Calculated properties

- Al3RuTa4 (No. 229): PBEsol calculated band gap 0.00 eV